Simulation summary

PBEsol+D3 run on triclinic C10H12N4O5Te (P1) (remark: doubtful) finished: electron effective mass = 4.52 m₀
r2SCAN run on trigonal HfCaN2O8 (P-3), in the SrHfN2O8 lattice (remark: doubtful) finished: electron effective mass = 3.27 m₀
LDA run on monoclinic C6I6 (P2_1/c), ε_biax = -2.25% in the (001) plane, all other strains zero finished: electron effective mass = 0.67 m₀
PBEsol+D3 run on rhombohedral S, (0001)-plane biaxial strain: +2.25% finished: electron effective mass = 1.33 m₀
r2SCAN run on orthorhombic Pb4SSeTe2 (Imma) finished: electron effective mass = 0.15 m₀
LDA run on monoclinic C14H8N2 (P2_1), at 1.5 GPa (remark: doubtful: this method may have relaxed the cell to another structure than the given one) finished: electron effective mass = 2.15 m₀
HSE06 run on rhombohedral SnCdSi2O6 (R-3) finished: electron effective mass = 1.01 m₀
optPBE-vdW run on orthorhombic KCO2H (Cmcm), ε_biax = +2% in the (100) plane, all other strains zero finished: electron effective mass = 2.27 m₀
r2SCAN run on monoclinic WBi2O6 (C2/m), -1.5% strain applied along the [010] axis (remark: doubtful) finished: electron effective mass = 1.13 m₀
PBEsol run on monoclinic Si (C2/m), ε_biax = +3.6% in the (010) plane, all other strains zero finished: electron effective mass = 0.27 m₀ [measured: unstrained Si (phase not stated): electron mass 0.19 m_e (light electrons (smaller of two masses))]
PBEsol run on monoclinic Zn2Sb2O7 (C2/m) finished: electron effective mass = 0.26 m₀
HSE06+D3 run on C8H8ClNO6 (P-1), at 4 GPa finished: electron effective mass = 2.10 m₀
HSE06+D3 run on orthorhombic GaAlS2Se (Cmc2_1), (010)-plane biaxial strain: +1.6% finished: electron effective mass = 0.42 m₀
PBEsol run on rhombohedral Al6N5As (R3), (0001)-plane biaxial strain: +1% finished: electron effective mass = 0.23 m₀
r2SCAN+rVV10 run on SiCl3 (R-3), -1.6% biaxial strain in the (0001) plane finished: electron effective mass = 1.62 m₀
r2SCAN run on orthorhombic ordered Mg0.5Zn0.5S (Pmc2_1), -2.4% strain applied along the [010] axis finished: electron effective mass = 0.24 m₀
r2SCAN run on orthorhombic Fe2SrO4 (Imma) finished: electron effective mass = 1.30 m₀
PBEsol run on tetragonal zircon BiVO4 (I41/amd), +0.8% biaxial strain in the (100) plane finished: electron effective mass = 1.22 m₀
optB86b-vdW run on monoclinic InNF (C2/m) (remark: doubtful) finished: electron effective mass = 1.63 m₀
r2SCAN+rVV10 run on C12H12N2Te2 (P-1), at 8 GPa finished: electron effective mass = 0.63 m₀
GLLB-SC run on InBr (Pm-3m) finished: electron effective mass = 0.21 m₀
AM05 run on rhombohedral Sn5ZrN8 (R-3m) finished: electron effective mass = 0.13 m₀
HSE06 run on tetragonal ZrAg2MgSe4 (I-4) finished: electron effective mass = 0.78 m₀
AK13 run on tetragonal TiInCu2NaSe4 (P-42m) finished: electron effective mass = 1.87 m₀